Simulation summary

PdTe2O5 (space group C2/c) by G0W0 with the Bethe-Salpeter equation (from r²SCAN) => energy of the lowest-lying direct excitonic state at the G₀W₀+BSE level 1.65 eV
CaBe(CO3)2 (space group C2/c) by G0W0 with the Bethe-Salpeter equation (from r²SCAN) => energy of the lowest-lying direct excitonic state at the G₀W₀+BSE level 6.12 eV, calculated exciton binding energy E_b accounted for in the optical band gap 2.98 eV
Na4CaCd3Zr2O10 (space group P-1) by G0W0 with the Bethe-Salpeter equation (from r²SCAN) => energy of the lowest-lying direct excitonic state at the G₀W₀+BSE level 4.36 eV
beta-Li3PO4 by G0W0 with the Bethe-Salpeter equation (from r²SCAN) => energy of the lowest-lying direct excitonic state at the G₀W₀+BSE level 8.72 eV, calculated exciton binding energy E_b accounted for in the optical band gap 1.31 eV
Na2CdZrO4 (space group P2/c) by G0W0 with the Bethe-Salpeter equation (from r²SCAN) => energy of the lowest-lying direct excitonic state at the G₀W₀+BSE level 4.41 eV
ZrP2S6 (space group P42/m) by G0W0 with the Bethe-Salpeter equation (from r²SCAN) => energy of the lowest-lying direct excitonic state at the G₀W₀+BSE level 2.86 eV, calculated exciton binding energy E_b accounted for in the optical band gap 0.40 eV
gamma-GaSe (space group R3m) by G0W0 with the Wannier-Mott model (from r²SCAN) => energy of the lowest-lying direct excitonic state at the G₀W₀+BSE level 2.05 eV
C6ON4Se4 (space group Cm) by G0W0 with the Bethe-Salpeter equation (from r²SCAN) => energy of the lowest-lying direct excitonic state at the G₀W₀+BSE level 1.34 eV, calculated exciton binding energy E_b accounted for in the optical band gap 0.72 eV, lowest singlet exciton binding energy based on G0W0 quasiparticle energies 0.72 eV
La2YB3N6 (space group P-1) by G0W0 with the Bethe-Salpeter equation (from r²SCAN) => energy of the lowest-lying direct excitonic state at the G₀W₀+BSE level 3.62 eV
LiScGeS4 (space group Pnma) by G0W0 with the Bethe-Salpeter equation (from r²SCAN) => energy of the lowest-lying direct excitonic state at the G₀W₀+BSE level 2.75 eV, calculated exciton binding energy E_b accounted for in the optical band gap 0.29 eV
SrSiF6 (space group R-3) by G0W0 with the Bethe-Salpeter equation (from r²SCAN) => energy of the lowest-lying direct excitonic state at the G₀W₀+BSE level 11.24 eV, calculated exciton binding energy E_b accounted for in the optical band gap 1.75 eV